Relaxed structures from a DFT study of P substituting for Si at the coincidence interface of Si-terminated CoSi2(111) with N-terminated wurtzite AlN(000-1)

They can include metastable forms and reference structures, such as a clean host or a free molecule. Learned potentials proposed many of the starting structures, and made any amorphous part.

A periodic cell (Al52Co36N52PSi71), relaxed in r2SCAN with the first 53 atoms held:
212
Lattice="11.2757 0 0 -5.6379 9.765 0 -1.1469 0.1713 22.6088" pbc="T T T"
Co 1.336 0.037 0.411
Co 5.09 0.062 0.425
Co 3.143 3.246 0.444
Co -0.554 3.274 0.433
Co -2.417 6.636 0.377
Co 5.113 6.554 0.401
Co 3.284 9.759 0.373
Co 6.971 3.286 0.582
Si -0.534 5.492 1.172
Si 3.195 5.456 1.185
Si 1.358 8.713 1.197
Si 5.07 2.213 1.343
Si 8.859 2.172 1.307
Si 6.989 5.485 1.274
Si 5.119 8.709 1.316
Si -2.42 8.757 1.317
Si 1.305 2.182 1.351
N 0.176 6.709 19.482
N 4.488 2.232 19.63
N 7.559 2.936 19.614
N -0.649 3.712 19.625
N 2.351 4.533 19.625
N 5.415 5.24 19.62
N -2.798 5.924 19.609
N 3.19 7.514 19.621
N -2.012 8.928 19.637
N 0.988 9.7 19.614
N 9.715 0.719 19.677
N 1.488 1.466 19.693
N -5.023 8.213 19.681
Al 6.229 1.706 20.177
Al 4.09 4 20.186
Al 7.144 4.7 20.184
Al -1.04 5.482 20.207
Al 1.856 6.281 20.202
Al -0.272 8.388 20.196
Al 3.259 0.918 20.273
Al -1.973 2.517 20.271
Al 1.117 3.248 20.291
Al 4.889 6.96 20.266
Al -3.301 7.631 20.295
Al 2.716 9.279 20.291
Al 0.179 0.21 20.4
Si 0.177 4.501 22.486
Si -5.459 7.832 22.547
Si 2.111 7.807 22.468
Si -1.71 7.852 22.473
Si -1.66 1.294 22.553
Si 2.057 1.276 22.568
Si 5.848 1.311 22.583
Si 3.943 4.515 22.59
Si -3.594 4.557 22.588
Co 0.189 6.721 22.59
Si 8.864 0.027 2.748
Si -2.426 6.576 2.748
Si 1.348 6.561 2.723
Si 1.338 0.035 2.791
Si 5.086 0.052 2.779
Si -0.535 3.27 2.774
Si 3.199 3.263 2.804
Si 6.967 3.275 2.848
Si 5.094 6.565 2.756
Co -0.513 5.481 3.432
Co 3.2 5.47 3.453
Co 6.962 5.485 3.524
Co 1.335 8.718 3.478
Co 1.322 2.172 3.636
Co 5.076 2.186 3.64
Co 8.872 2.167 3.57
Co -2.418 8.732 3.583
Co 5.085 8.737 3.59
Si -2.404 4.386 4.181
Si 1.337 4.373 4.296
Si 5.074 4.394 4.307
Si -0.535 7.64 4.303
Si 3.201 7.631 4.317
Si -4.31 7.657 4.325
Si -0.549 1.11 4.436
Si 6.987 1.099 4.373
Si 3.193 1.106 4.464
Si -0.505 5.489 5.727
Si 3.19 5.467 5.745
Si 8.877 2.168 5.829
Si 6.944 5.526 5.773
Si 1.346 8.719 5.799
Si 1.32 2.126 5.934
Si 5.084 2.169 5.898
Si -2.416 8.729 5.868
Si 5.057 8.793 5.894
Co -2.426 4.427 6.422
Co 1.354 4.396 6.606
Co -0.499 7.614 6.63
Co 3.159 7.606 6.618
Co -4.327 7.718 6.65
Co 5.069 4.422 6.673
Co 7.053 1.108 6.793
Co -0.599 1.126 6.947
Co 3.182 1.059 6.886
Si 7.019 3.334 7.075
Si -0.569 3.387 7.123
Si -2.44 6.549 7.146
Si 5.061 6.612 7.13
Si 3.172 3.263 7.256
Si -0.507 9.776 7.281
Si 1.315 6.488 7.46
Si 3.193 9.616 7.582
Si -4.343 9.767 7.731
Si -2.433 4.138 8.717
P 5.203 3.75 8.774
Si 1.417 4.247 8.89
Si 3.209 7.234 8.871
Si -0.661 7.304 8.894
Si -4.493 7.439 8.909
Si 6.936 0.55 9.02
Si -0.77 0.755 9.21
Co 7.09 2.784 9.24
Co 5.103 5.851 9.229
Co -0.536 3.074 9.296
Co 3.467 2.574 9.406
Co -2.582 6.257 9.36
Co -0.964 9.558 9.452
Co 1.451 6.291 10.053
Co 2.93 9.116 10.125
Si 7.016 4.907 10.206
Co -4.77 9.506 10.233
Si 8.931 2.136 10.319
Si 3.562 4.596 10.347
Si -0.74 5.22 10.271
Si 5.46 1.772 10.375
Si 1.226 2.338 10.392
Si 4.939 7.761 10.478
Si -2.863 8.14 10.47
Si 0.641 8.434 10.514
Si 2.975 0.745 10.573
N 6.046 1.757 12.141
N 9.168 2.38 12.108
N 1.09 3.038 12.131
N 3.971 4.139 12.12
N 7.066 4.787 12.056
N -1.034 5.361 12.095
N 1.906 6.202 12.193
N 4.965 7.139 12.186
N -3.103 7.765 12.246
N -0.075 8.47 12.215
N 2.771 9.252 12.227
N 0.236 0.184 12.281
N 3.209 0.935 12.364
Al 7.441 2.988 12.645
Al -0.687 3.575 12.642
Al -2.789 5.947 12.636
Al 9.758 0.633 12.727
Al 5.334 5.34 12.673
Al 0.231 6.674 12.745
Al 3.155 7.505 12.733
Al 4.383 2.334 12.797
Al 2.239 4.476 12.761
Al -4.916 8.272 12.804
Al 1.103 9.815 12.806
Al 1.471 1.369 12.919
Al -1.82 8.995 12.854
N 7.524 2.975 14.57
N -0.686 3.666 14.566
N 5.371 5.245 14.591
N -2.841 5.945 14.565
N 0.165 6.709 14.645
N 9.74 0.706 14.65
N 4.484 2.269 14.678
N 2.31 4.449 14.652
N 3.214 7.478 14.652
N -4.976 8.208 14.693
N -1.939 8.978 14.713
N 1.049 9.773 14.682
N 1.486 1.448 14.768
Al 6.231 1.752 15.246
Al -2.004 2.448 15.202
Al 7.112 4.728 15.188
Al -1.123 5.424 15.181
Al 1.917 6.222 15.212
Al 4.955 6.99 15.238
Al -3.251 7.695 15.246
Al 2.794 9.239 15.238
Al 0.179 0.19 15.29
Al 3.227 0.966 15.297
Al 1.03 3.2 15.274
Al 4.062 4.013 15.251
Al -0.219 8.473 15.256
N 6.238 1.727 17.142
N -1.989 2.46 17.116
N 4.08 3.993 17.147
N 7.121 4.715 17.103
N -1.121 5.434 17.074
N 1.927 6.229 17.1
N 4.951 6.983 17.141
N -3.281 7.698 17.144
N -0.252 8.473 17.127
N 2.78 9.242 17.139
N 0.178 0.201 17.186
N 3.217 0.955 17.184
N 1.051 3.215 17.163
Al 0.178 6.705 17.63
Al 4.501 2.229 17.735
Al 7.56 2.961 17.713
Al -0.683 3.705 17.727
Al 2.338 4.494 17.728
Al 5.396 5.239 17.721
Al -2.831 5.949 17.71
Al 3.209 7.491 17.718
Al -1.99 8.953 17.737
Al 1.038 9.721 17.718
Al 9.722 0.711 17.766
Al 1.476 1.457 17.78
Al -5.016 8.218 17.77

A periodic cell (Al52Co36N52PSi71), relaxed in r2SCAN with the first 53 atoms held:
212
Lattice="11.2757 0 0 -5.6379 9.765 0 -1.1469 0.1713 22.6088" pbc="T T T"
Co 1.336 0.037 0.411
Co 5.09 0.062 0.425
Co 3.143 3.246 0.444
Co -0.554 3.274 0.433
Co -2.417 6.636 0.377
Co 5.113 6.554 0.401
Co 3.284 9.759 0.373
Co 6.971 3.286 0.582
Si -0.534 5.492 1.172
Si 3.195 5.456 1.185
Si 1.358 8.713 1.197
Si 5.07 2.213 1.343
Si 8.859 2.172 1.307
Si 6.989 5.485 1.274
Si 5.119 8.709 1.316
Si -2.42 8.757 1.317
Si 1.305 2.182 1.351
N 0.176 6.709 19.482
N 4.488 2.232 19.63
N 7.559 2.936 19.614
N -0.649 3.712 19.625
N 2.351 4.533 19.625
N 5.415 5.24 19.62
N -2.798 5.924 19.609
N 3.19 7.514 19.621
N -2.012 8.928 19.637
N 0.988 9.7 19.614
N 9.715 0.719 19.677
N 1.488 1.466 19.693
N -5.023 8.213 19.681
Al 6.229 1.706 20.177
Al 4.09 4 20.186
Al 7.144 4.7 20.184
Al -1.04 5.482 20.207
Al 1.856 6.281 20.202
Al -0.272 8.388 20.196
Al 3.259 0.918 20.273
Al -1.973 2.517 20.271
Al 1.117 3.248 20.291
Al 4.889 6.96 20.266
Al -3.301 7.631 20.295
Al 2.716 9.279 20.291
Al 0.179 0.21 20.4
Si 0.177 4.501 22.486
Si -5.459 7.832 22.547
Si 2.111 7.807 22.468
Si -1.71 7.852 22.473
Si -1.66 1.294 22.553
Si 2.057 1.276 22.568
Si 5.848 1.311 22.583
Si 3.943 4.515 22.59
Si -3.594 4.557 22.588
Co 0.189 6.721 22.59
Si 8.866 0.026 2.749
Si -2.422 6.576 2.745
Si 1.347 6.563 2.723
Si 1.338 0.035 2.792
Si 5.087 0.049 2.776
Si -0.536 3.265 2.777
Si 3.2 3.26 2.805
Si 6.969 3.273 2.848
Si 5.094 6.564 2.755
Co -0.512 5.478 3.432
Co 3.197 5.47 3.446
Co 6.967 5.486 3.516
Co 1.336 8.72 3.482
Co 1.322 2.171 3.637
Co 5.081 2.178 3.639
Co 8.869 2.163 3.578
Co -2.418 8.732 3.583
Co 5.087 8.735 3.592
Si -2.404 4.387 4.18
Si 1.34 4.371 4.3
Si 5.076 4.395 4.285
Si -0.534 7.636 4.299
Si 3.203 7.628 4.319
Si -4.308 7.654 4.327
Si -0.546 1.107 4.444
Si 6.987 1.097 4.386
Si 3.194 1.105 4.464
Si -0.503 5.484 5.727
Si 3.191 5.468 5.74
Si 8.871 2.159 5.841
Si 6.948 5.528 5.763
Si 1.348 8.716 5.804
Si 1.33 2.129 5.938
Si 5.085 2.166 5.898
Si -2.422 8.726 5.866
Si 5.062 8.783 5.9
Co -2.429 4.419 6.422
Co 1.361 4.393 6.614
Co 5.077 4.424 6.609
Co -0.496 7.61 6.62
Co 3.158 7.606 6.619
Co -4.321 7.711 6.655
Co 7.061 1.092 6.849
Co 3.183 1.06 6.884
Co -0.59 1.125 6.954
Si 7.005 3.344 7.08
Si -0.566 3.384 7.12
Si -2.436 6.543 7.141
Si 5.063 6.591 7.142
Si 3.202 3.276 7.269
Si -0.527 9.758 7.264
Si 1.316 6.486 7.462
Si 3.209 9.609 7.582
Si -4.336 9.763 7.736
Si -2.417 4.139 8.713
Si 5.231 3.748 8.779
Si 1.441 4.248 8.902
Si 3.207 7.237 8.87
Si -0.674 7.313 8.879
Si -4.5 7.443 8.917
P 6.886 0.538 9.019
Si -0.777 0.752 9.222
Co 7.163 2.699 9.223
Co -0.511 3.087 9.296
Co 5.088 5.918 9.255
Co 3.425 2.553 9.409
Co -2.584 6.253 9.355
Co -0.926 9.572 9.459
Co 1.438 6.311 10.051
Co 2.85 9.119 10.108
Si 7.004 4.891 10.183
Co -4.758 9.518 10.227
Si 5.455 1.807 10.342
Si 8.994 2.189 10.348
Si 3.581 4.58 10.343
Si -0.732 5.229 10.269
Si 1.236 2.341 10.399
Si 4.922 7.814 10.48
Si -2.866 8.138 10.469
Si 0.611 8.409 10.54
Si 2.984 0.733 10.582
N 7.065 4.784 12.042
N 6.046 1.767 12.115
N 9.184 2.392 12.13
N 1.095 3.042 12.139
N 3.97 4.139 12.122
N -1.033 5.362 12.095
N 1.903 6.207 12.193
N 4.956 7.157 12.183
N -3.105 7.761 12.245
N -0.086 8.466 12.232
N 2.756 9.266 12.223
N 0.235 0.19 12.282
N 3.214 0.929 12.37
Al 7.441 2.992 12.64
Al -2.792 5.943 12.631
Al 9.756 0.636 12.732
Al -0.675 3.584 12.657
Al 5.333 5.35 12.659
Al 3.147 7.515 12.731
Al 4.386 2.335 12.792
Al 2.243 4.481 12.761
Al 0.229 6.669 12.755
Al -4.917 8.276 12.803
Al 1.091 9.825 12.802
Al 1.473 1.371 12.921
Al -1.828 8.989 12.865
N 7.522 2.976 14.566
N -0.683 3.67 14.575
N 5.371 5.251 14.583
N -2.842 5.945 14.563
N 3.21 7.484 14.65
N 9.738 0.707 14.652
N 4.486 2.27 14.674
N 2.311 4.453 14.653
N 0.164 6.709 14.652
N -4.977 8.211 14.693
N -1.942 8.977 14.721
N 1.044 9.778 14.68
N 1.486 1.45 14.77
Al 6.23 1.756 15.248
Al -2.005 2.451 15.202
Al 4.064 4.017 15.246
Al 7.109 4.73 15.185
Al -1.126 5.426 15.186
Al 1.917 6.224 15.214
Al 4.952 6.994 15.234
Al -3.254 7.694 15.248
Al 2.79 9.242 15.238
Al 0.178 0.192 15.291
Al 3.227 0.968 15.298
Al 1.033 3.203 15.277
Al -0.221 8.475 15.258
N 6.238 1.728 17.143
N -1.99 2.461 17.116
N 4.081 3.994 17.144
N 7.12 4.716 17.101
N -1.122 5.436 17.077
N 1.927 6.23 17.101
N 4.95 6.985 17.139
N -3.283 7.698 17.145
N -0.252 8.475 17.129
N 2.778 9.244 17.139
N 0.178 0.203 17.187
N 3.217 0.957 17.184
N 1.052 3.216 17.165
Al 0.178 6.706 17.63
Al 4.501 2.231 17.736
Al 7.559 2.962 17.713
Al -0.683 3.706 17.727
Al 2.339 4.495 17.728
Al 5.395 5.241 17.72
Al -2.833 5.949 17.711
Al 3.209 7.493 17.718
Al -1.991 8.953 17.737
Al 1.037 9.722 17.719
Al 9.721 0.712 17.766
Al 1.476 1.458 17.781
Al -5.017 8.219 17.77

A periodic cell (Al52Co36N52PSi71), relaxed in r2SCAN with the first 53 atoms held:
212
Lattice="11.2757 0 0 -5.6379 9.765 0 -1.1469 0.1713 22.6088" pbc="T T T"
Co 1.336 0.037 0.411
Co 5.09 0.062 0.425
Co 3.143 3.246 0.444
Co -0.554 3.274 0.433
Co -2.417 6.636 0.377
Co 5.113 6.554 0.401
Co 3.284 9.759 0.373
Co 6.971 3.286 0.582
Si -0.534 5.492 1.172
Si 3.195 5.456 1.185
Si 1.358 8.713 1.197
Si 5.07 2.213 1.343
Si 8.859 2.172 1.307
Si 6.989 5.485 1.274
Si 5.119 8.709 1.316
Si -2.42 8.757 1.317
Si 1.305 2.182 1.351
N 0.176 6.709 19.482
N 4.488 2.232 19.63
N 7.559 2.936 19.614
N -0.649 3.712 19.625
N 2.351 4.533 19.625
N 5.415 5.24 19.62
N -2.798 5.924 19.609
N 3.19 7.514 19.621
N -2.012 8.928 19.637
N 0.988 9.7 19.614
N 9.715 0.719 19.677
N 1.488 1.466 19.693
N -5.023 8.213 19.681
Al 6.229 1.706 20.177
Al 4.09 4 20.186
Al 7.144 4.7 20.184
Al -1.04 5.482 20.207
Al 1.856 6.281 20.202
Al -0.272 8.388 20.196
Al 3.259 0.918 20.273
Al -1.973 2.517 20.271
Al 1.117 3.248 20.291
Al 4.889 6.96 20.266
Al -3.301 7.631 20.295
Al 2.716 9.279 20.291
Al 0.179 0.21 20.4
Si 0.177 4.501 22.486
Si -5.459 7.832 22.547
Si 2.111 7.807 22.468
Si -1.71 7.852 22.473
Si -1.66 1.294 22.553
Si 2.057 1.276 22.568
Si 5.848 1.311 22.583
Si 3.943 4.515 22.59
Si -3.594 4.557 22.588
Co 0.189 6.721 22.59
Si 8.867 0.025 2.748
Si -2.421 6.575 2.749
Si 1.348 6.56 2.72
Si 1.339 0.035 2.792
Si 5.088 0.048 2.776
Si -0.533 3.264 2.778
Si 3.199 3.259 2.804
Si 6.968 3.271 2.85
Si 5.095 6.563 2.756
Co -0.508 5.474 3.434
Co 3.198 5.468 3.446
Co 6.966 5.484 3.518
Co 1.337 8.717 3.474
Co 1.325 2.17 3.644
Co 5.077 2.177 3.638
Co 8.873 2.163 3.574
Co -2.418 8.733 3.585
Co 5.088 8.735 3.591
Si -2.403 4.385 4.178
Si 1.343 4.369 4.309
Si 5.074 4.39 4.29
Si -0.532 7.637 4.297
Si 3.202 7.627 4.314
Si -4.308 7.654 4.329
Si -0.545 1.106 4.445
Si 6.986 1.095 4.378
Si 3.196 1.104 4.474
Si -0.493 5.486 5.731
Si 3.191 5.465 5.739
Si 8.877 2.16 5.836
Si 6.947 5.522 5.768
Si 1.347 8.716 5.796
Si 1.333 2.126 5.948
Si 5.084 2.159 5.901
Si -2.417 8.729 5.872
Si 5.06 8.781 5.898
Co -2.418 4.422 6.418
Co 1.372 4.39 6.634
Co 5.068 4.415 6.616
Co -0.497 7.613 6.614
Co 3.161 7.604 6.61
Co -4.325 7.712 6.657
Co 7.057 1.097 6.804
Co 3.181 1.053 6.913
Co -0.592 1.119 6.961
Si 7.011 3.34 7.078
Si -0.563 3.379 7.122
Si -2.436 6.544 7.139
Si 5.061 6.585 7.141
Si 3.202 3.26 7.307
Si -0.512 9.761 7.305
Si 1.31 6.506 7.449
Si 3.199 9.607 7.58
Si -4.341 9.758 7.741
Si -2.407 4.159 8.713
Si 5.223 3.739 8.774
Si 1.382 4.301 8.905
Si 3.206 7.24 8.86
Si -4.508 7.417 8.911
Si -0.687 7.363 8.874
Si 6.943 0.542 9.02
Si -0.779 0.731 9.229
Co 7.17 2.764 9.227
Co -0.52 3.076 9.299
Co 5.068 5.908 9.254
Co -2.579 6.273 9.356
Co 3.478 2.43 9.451
Co -1.022 9.631 9.493
Co 1.406 6.347 10.042
Co 2.899 9.088 10.137
Si 7.004 4.905 10.181
Si 8.968 2.157 10.338
Si 3.581 4.518 10.331
Si -0.741 5.248 10.27
Co -4.734 9.54 10.252
Si 5.53 1.83 10.359
Si 1.24 2.372 10.398
Si 4.925 7.804 10.482
Si -2.886 8.121 10.482
Si 0.602 8.468 10.516
P 2.903 0.697 10.57
N 7.066 4.791 12.046
N 6.053 1.77 12.136
N 9.179 2.387 12.124
N 1.101 3.042 12.133
N 3.966 4.13 12.12
N -1.034 5.368 12.098
N 1.901 6.212 12.188
N 4.963 7.151 12.188
N -0.088 8.484 12.222
N 2.765 9.259 12.237
N 0.23 0.19 12.291
N 3.189 0.92 12.316
N -3.108 7.77 12.25
Al 7.447 3 12.646
Al -0.682 3.585 12.645
Al -2.793 5.946 12.632
Al 9.753 0.637 12.737
Al 5.333 5.345 12.657
Al 0.23 6.683 12.743
Al 3.151 7.51 12.73
Al 4.38 2.334 12.772
Al 2.241 4.49 12.759
Al -4.924 8.277 12.812
Al 1.1 9.824 12.806
Al 1.456 1.374 12.927
Al -1.822 8.988 12.859
N 7.522 2.98 14.57
N -0.684 3.671 14.567
N 2.308 4.455 14.65
N 5.368 5.247 14.582
N -2.843 5.95 14.563
N 0.162 6.716 14.644
N 9.738 0.709 14.657
N 4.474 2.262 14.657
N 3.211 7.481 14.652
N -4.979 8.211 14.698
N -1.944 8.988 14.712
N 1.045 9.778 14.681
N 1.488 1.451 14.769
Al 6.226 1.757 15.242
Al -2.005 2.453 15.204
Al 4.06 4.013 15.24
Al 7.108 4.733 15.186
Al -1.125 5.429 15.18
Al 1.914 6.227 15.212
Al 4.951 6.99 15.236
Al -3.254 7.698 15.248
Al 2.791 9.241 15.239
Al 0.176 0.192 15.294
Al 3.225 0.97 15.307
Al 1.03 3.207 15.275
Al -0.221 8.479 15.257
N 6.235 1.73 17.138
N -1.99 2.463 17.116
N 4.08 3.992 17.139
N 7.119 4.718 17.101
N -1.122 5.436 17.073
N 1.925 6.231 17.099
N 4.95 6.984 17.14
N -3.282 7.7 17.144
N -0.254 8.476 17.127
N 2.777 9.244 17.14
N 0.178 0.204 17.188
N 3.216 0.958 17.187
N 1.05 3.216 17.163
Al 0.177 6.707 17.63
Al 4.5 2.232 17.738
Al 7.558 2.963 17.713
Al -0.684 3.707 17.727
Al 2.339 4.496 17.727
Al 5.394 5.24 17.72
Al -2.833 5.95 17.71
Al 3.208 7.493 17.718
Al -1.991 8.954 17.74
Al 1.036 9.724 17.718
Al 9.72 0.713 17.767
Al 1.474 1.459 17.784
Al -5.018 8.219 17.77

A slab (Al52Co36N52PSi71, net moment 8 μB), relaxed in r2SCAN with the first 53 atoms held:
212
Lattice="11.2757 0 0 -5.6379 9.765 0 0 0 33.66" pbc="T T F"
N 0.176 6.709 13.651
N 9.715 0.719 13.846
N 4.488 2.232 13.799
N 7.559 2.936 13.782
N -0.649 3.712 13.794
N 2.351 4.533 13.793
N 5.415 5.24 13.789
N -2.798 5.924 13.778
N 3.19 7.514 13.79
N 6.253 8.213 13.85
N -2.012 8.928 13.806
N 0.988 9.7 13.783
N 1.488 1.466 13.862
Al 6.229 1.706 14.346
Al 3.259 0.918 14.441
Al 9.303 2.517 14.44
Al 4.09 4 14.354
Al 7.144 4.7 14.353
Al -1.04 5.482 14.376
Al 1.856 6.281 14.371
Al 4.889 6.96 14.434
Al -0.272 8.388 14.364
Al 1.117 3.248 14.46
Al -3.301 7.631 14.463
Al 2.716 9.279 14.459
Al 0.179 0.21 14.569
Si 2.111 7.807 16.637
Si -1.71 7.852 16.642
Si 2.057 1.276 16.737
Si 9.616 1.294 16.721
Si 0.177 4.501 16.654
Si 5.817 7.832 16.716
Si 5.848 1.311 16.752
Si 3.943 4.515 16.758
Si 7.682 4.557 16.756
Co 0.189 6.721 16.759
Co 0.189 0.208 17.189
Co 3.943 0.233 17.203
Co 7.775 0.165 17.151
Co -1.701 3.445 17.211
Co 1.996 3.418 17.222
Co 3.966 6.725 17.178
Co -3.564 6.808 17.154
Co 5.824 3.458 17.36
Si -1.681 5.663 17.95
Si 2.048 5.628 17.963
Si 0.211 8.884 17.974
Si 7.712 2.344 18.084
Si 0.158 2.354 18.128
Si 3.924 2.384 18.12
Si 5.842 5.656 18.052
Si -3.567 8.929 18.094
Si 3.972 8.88 18.094
N 3.216 0.968 6.537
N 9.28 2.467 6.501
N 4.081 3.968 6.55
N -1.122 5.465 6.548
N 4.951 6.968 6.501
N -0.26 8.471 6.539
N 0.176 0.207 6.617
N 6.244 1.714 6.627
N 1.04 3.209 6.616
N 7.111 4.72 6.626
N 1.91 6.225 6.621
N -3.29 7.731 6.614
N 2.782 9.23 6.613
Al 9.705 0.783 6.947
Al 4.462 2.234 6.927
Al -0.749 3.721 6.897
Al 5.327 5.243 6.912
Al 0.121 6.737 6.909
Al 3.281 7.458 6.939
Al 6.202 8.173 6.949
Al -1.95 9.019 6.909
Al 1.001 9.681 6.95
Al 1.532 1.44 6.965
Al 7.609 2.947 6.953
Al 2.391 4.451 6.957
Al -2.806 5.96 6.951
N 9.731 0.691 8.894
N 1.466 1.464 8.904
N 4.523 2.202 8.908
N 7.544 2.968 8.904
N -0.668 3.696 8.882
N 2.339 4.465 8.897
N 5.394 5.22 8.902
N -2.875 5.972 8.891
N 0.197 6.716 8.889
N 3.206 7.483 8.887
N 6.259 8.24 8.896
N -2.011 8.961 8.888
N 1.062 9.745 8.892
Al -1.113 5.453 9.343
Al -0.262 8.475 9.348
Al 0.181 0.21 9.448
Al 3.212 0.951 9.394
Al 6.247 1.719 9.431
Al 9.299 2.458 9.382
Al 1.045 3.213 9.432
Al 4.093 3.964 9.384
Al 7.111 4.718 9.427
Al 1.918 6.223 9.403
Al 4.954 6.976 9.384
Al -3.296 7.723 9.428
Al 2.784 9.229 9.428
N 3.204 0.952 11.349
N 9.299 2.456 11.333
N 4.084 3.975 11.339
N -1.12 5.448 11.282
N 1.931 6.23 11.313
N 4.948 6.987 11.337
N -0.27 8.48 11.29
N 2.777 9.241 11.349
N 0.181 0.21 11.377
N 6.243 1.71 11.357
N 1.065 3.21 11.358
N 7.126 4.71 11.352
N -3.302 7.707 11.354
Al 0.175 6.718 11.764
Al 9.723 0.715 11.907
Al 1.483 1.459 11.916
Al 4.498 2.216 11.862
Al 7.564 2.951 11.859
Al -0.674 3.714 11.854
Al 2.351 4.488 11.864
Al 5.39 5.232 11.856
Al -2.832 5.955 11.854
Al 3.211 7.489 11.862
Al 6.249 8.222 11.91
Al -1.998 8.958 11.861
Al 1.026 9.711 11.857
Si 7.716 0.201 19.549
Si -3.569 6.734 19.54
Si 0.189 6.721 19.492
Si 3.954 6.72 19.546
Si 0.188 0.207 19.58
Si 3.945 0.216 19.566
Si -1.698 3.459 19.565
Si 2.054 3.458 19.578
Si 5.826 3.465 19.633
Co -1.669 5.651 20.229
Co 2.048 5.652 20.238
Co 0.193 8.865 20.233
Co 7.715 2.362 20.343
Co 5.833 5.652 20.323
Co -3.566 8.892 20.341
Co 3.947 8.885 20.338
Co 0.18 2.375 20.362
Co 3.935 2.375 20.365
Si 2.063 1.292 21.116
Si 5.828 1.269 21.085
Si 9.584 1.286 21.113
Si 0.187 4.558 21.089
Si 3.935 4.569 21.073
Si 7.726 4.56 21.067
Si -1.68 7.803 21.089
Si 2.064 7.801 21.092
Si 5.83 7.806 21.1
Si 7.713 2.374 22.645
Si -1.678 5.643 22.573
Si 2.068 5.642 22.579
Si 5.834 5.638 22.627
Si -3.557 8.888 22.648
Si 0.196 8.881 22.566
Si 3.951 8.884 22.646
Si 0.194 2.383 22.665
Si 3.953 2.377 22.659
Co 2.076 1.292 23.413
Co 5.833 1.273 23.382
Co 9.587 1.288 23.41
Co 0.194 4.568 23.38
Co 3.945 4.56 23.37
Co 7.724 4.556 23.365
Co -1.67 7.801 23.381
Co 2.062 7.802 23.383
Co 5.836 7.803 23.398
Si 5.835 3.466 24.138
Si 0.195 0.207 24.17
Si 3.955 0.2 24.173
Si 7.71 0.2 24.174
Si -1.678 3.471 24.156
Si 2.068 3.475 24.159
Si -3.553 6.718 24.154
Si 0.196 6.718 24.18
Si 3.948 6.721 24.154
Si 2.098 1.28 25.712
Si 5.834 1.3 25.664
Si 9.571 1.28 25.711
Si 0.196 4.578 25.687
Si 3.951 4.552 25.677
Si 7.717 4.551 25.673
Si -1.687 7.796 25.663
Si 2.079 7.797 25.665
Si 5.835 7.803 25.7
Co -1.68 3.463 26.44
Co 2.074 3.463 26.444
Co 5.835 3.458 26.428
Co -3.553 6.721 26.445
Co 3.948 6.722 26.445
Co 0.197 0.211 26.452
Co 4.002 0.182 26.473
Co 7.668 0.183 26.474
Co 0.197 6.77 26.485
Si 0.196 2.385 27.084
Si 3.954 2.381 27.087
Si 7.718 2.382 27.087
Si -1.678 5.624 27.103
Si 2.072 5.625 27.104
Si 5.837 5.629 27.088
Si -3.56 8.891 27.1
P 0.199 8.887 27.135
Si 3.955 8.892 27.101
